{"formula": "MnPdGe2", "sg": "Cmc21, #36", "xc": "r2SCAN meta-GGA", "remark": "the magnetic order is undecided", "net magnetic moment [μB per atom]": 0.93}
{"formula": "Sr2MnWO6", "sg": "P21/c", "xc": "r²SCAN+U", "net magnetic moment [μB per atom]": 0.00}
{"formula": "ScCrTaO7", "sg": "C2/c", "xc": "r²SCAN+rVV10", "net magnetic moment [μB per atom]": 0.00}
{"formula": "LaScHfO5", "sg": "P212121", "xc": "r2SCAN meta-GGA", "net magnetic moment [μB per atom]": 0.00}
{"formula": "Co2Fe2VO6(PO4)", "sg": "C2", "xc": "r²SCAN+U", "net magnetic moment [μB per atom]": 0.00}
{"formula": "V3BO", "sg": "Cmcm, #63", "xc": "DFT (PBEsol)", "net magnetic moment [μB per atom]": 0.00}
{"formula": "AgSbTe3", "sg": "P21/m, #11", "xc": "r²SCAN+rVV10", "net magnetic moment [μB per atom]": 0.00}
{"formula": "LaZrO2", "sg": "P3, #143", "xc": "r2SCAN meta-GGA", "net magnetic moment [μB per atom]": 0.00}
{"formula": "Be2N", "sg": "P-3m1, #164", "xc": "DFT (PBEsol)", "net magnetic moment [μB per atom]": 0.00}
{"formula": "NiAgZnBi2", "sg": "P1", "xc": "r²SCAN+rVV10", "net magnetic moment [μB per atom]": 0.00}
{"formula": "Zn2TiTe4", "sg": "Pm", "xc": "r²SCAN+rVV10", "net magnetic moment [μB per atom]": 0.00}
{"formula": "MnFeN2", "sg": "I-42d, #122", "xc": "r2SCAN meta-GGA", "net magnetic moment [μB per atom]": 0.25}
{"formula": "CaB2O4", "sg": "Pbcn", "xc": "r2SCAN meta-GGA", "net magnetic moment [μB per atom]": 0.00}
{"formula": "AlHfVO6", "sg": "Pnc2, #30", "xc": "r2SCAN meta-GGA", "net magnetic moment [μB per atom]": 0.00}
{"formula": "Ni3Co6S8", "sg": "R3m, #160", "xc": "r²SCAN+rVV10", "net magnetic moment [μB per atom]": 0.02}
{"formula": "Lu2NiO4", "sg": "P-1, #2", "xc": "r²SCAN+U", "net magnetic moment [μB per atom]": 0.00}
{"formula": "MgB2C2", "sg": "Cmce, #64", "xc": "r²SCAN+rVV10", "net magnetic moment [μB per atom]": 0.00}
{"formula": "CN2S2Cl2", "sg": "P21/m, #11", "xc": "r²SCAN+D4", "net magnetic moment [μB per atom]": 0.00}
{"formula": "Zr2Te5", "sg": "P21/m, #11", "xc": "r²SCAN+rVV10", "net magnetic moment [μB per atom]": 0.00}
{"formula": "Hf3BN5", "sg": "P3", "xc": "r2SCAN meta-GGA", "net magnetic moment [μB per atom]": 0.00}
{"formula": "BaSrCu2S3", "sg": "Pnma", "xc": "r2SCAN meta-GGA", "net magnetic moment [μB per atom]": 0.00}
{"formula": "Lu2ScFe2Si3", "sg": "Cmcm, #63", "xc": "r2SCAN meta-GGA", "net magnetic moment [μB per atom]": 0.00}
{"formula": "MgZnBeO3", "sg": "P21, #4", "xc": "r2SCAN meta-GGA", "net magnetic moment [μB per atom]": 0.00}
{"formula": "Cu6Si8CO22F4", "sg": "P-1, #2", "xc": "r²SCAN+U+rVV10", "remark": "the magnetic order is undecided", "net magnetic moment [μB per atom]": 0.15}